Simulation summary

Q: What does DFT (r2SCAN) give for an In atom (bonded to 5 O and 1 H; to 6 O without the defect; 2.08 Å from the defect) at an O vacancy with one H 2.5 Å away (charge -1; as H on metal; the missing O was bonded to 3 In; the metals nearest to the vacant site are In at 1.9 Å, In at 2.2 Å, In at 2.4 Å, In at 2.5 Å and Ga at 3.6 Å) in amorphous In-Ga-Zn oxide (In:Ga:Zn = 5:1:6) (remark: not checked against measurements; a learned potential made the glass; it may ionize in a larger cell; metals trap two of the electrons, and in HSE06 such forms are almost never as stable as charge +1; includes a lasting rearrangement of the glass; without the cell's charged background, about 0.2 eV higher per unit of positive charge; with the core hole its sign may differ)?
A: The initial-state In 1s core-level shift (CLS) from the mean In binding energy in the defect-free film is 0.07 eV and the initial-state In 1s core-level shift (CLS) from the same atom's binding energy in the pristine structure is 0.36 eV.

Task: estimate the r2SCAN+rVV10//rev-vdW-DF2 result for the dissociation of adsorbed IrF into adsorbed Ir and F on Ir(111) with 3.9 preadsorbed N atoms per nm² (periodic surface cell of 1.03 square nanometres) (remark: this method puts whole depositions too far uphill).
Answer: ΔEr (each adsorbed species calculated separately) 1.17 eV

Task: estimate the PBEsol ΔSCF on r2SCAN+rVV10 geometries result for a C atom (in C6H16HfN2; bonded to 3 H and N; one of 2 alike) of the adsorbed product of the step O-H* + O-Hf(NEtMe)3* → (O)2Hf(NEtMe)2* + HNEtMe (earlier: Hf(NEtMe)4 binds at O-H and loses NEtMe as HNEtMe) on hydroxylated m-HfO2(001) at a bridging OH coverage of 7.6 nm⁻² (adsorption density 0.95 nm⁻²) (remark: not checked against measurements; the product may have lower forms).
Answer: C 1s CLS referenced to C bonded to 3 H and N in free Hf(NMeEt)4, average of 4 like atoms -0.40 eV

Q: What does r2SCAN+rVV10 give for the reaction Si-C + HCl → Si-Cl + H-C of one molecule with one Si-C bond in amorphous SiOCN with 11% H (modelled as Si40O40N18C10H14) (at one 1.98 Å bond picked for a low product, with the attacked Si bonded to 2 O, 1 N and 1 C, and the leaving C to 2 H and 2 Si at angles of 97°, 109° and 140° to the bond, in the product) (remark: the glass is a bond-switching model)?
A: The QTAIM charge of the attacked Si center is 3.16 e, the atoms-in-molecules (AIM) net charge of the leaving carbon is -0.81 e, the Bader charge on the Cl atom of the molecule is -0.76 e and the transferred-H Bader charge is 0.02 e.